* orthorhombic Sc2NiAl (Pmm2): r2SCAN meta-GGA orbital-resolved DOS at E_F for Sc 3d (eV⁻¹ per Sc atom) 0.43, orbital-resolved DOS at E_F for Ni 3d (eV⁻¹ per Ni atom) 0.37, orbital-resolved DOS at E_F for Al 3p (eV⁻¹ per Al atom) 0.23
* monoclinic Nb2NiS6 (C2/m): r²SCAN+rVV10 average imaginary part of the interband relative permittivity (800–2500 nm) 4.5
* tetragonal Sc2MoRh5B2 (P4/mbm): r2SCAN meta-GGA color coordinate L* 76, a* value 1, color parameter b* -3, C*_ab 3
* rhombohedral Ca9Sn5 (R-3): r2SCAN meta-GGA formation energy -0.8 eV per atom
* Ba3Bi2MgO9 (P-3m1): r2SCAN meta-GGA Ba 5p PDOS per atom integrated over occupied states 5.9, occupied Ba 5p band centre relative to E_F -10.44 eV, Bi 6s PDOS per atom integrated over occupied states 0.9, occupied Bi 6s band centre relative to E_F -8.65 eV, Bi 6p PDOS per atom integrated over occupied states 1.1, occupied Bi 6p band centre relative to E_F -3.89 eV
* orthorhombic Rb2CoS2 (Ibam): r²SCAN+rVV10 elastic constant C11 43.4 GPa, elastic constant C12 20.2 GPa, elastic constant C13 18.1 GPa, elastic constant C22 53.5 GPa, elastic constant C23 11.5 GPa, elastic constant C33 65.2 GPa
* monoclinic Na2FeAtO6 (P2_1/c): r²SCAN+U distance to the convex hull 66 meV/atom, D_calc 5.80 g/cm^3, formation energy E_f calculated with spin–orbit coupling (SOC) -1.094 eV per atom
* monoclinic Na2Li3CuO4 (C2/m): HSE06 hybrid DFT computed minimum direct band gap 3.14 eV, bandgap calculated with spin–orbit coupling (SOC) 2.58 eV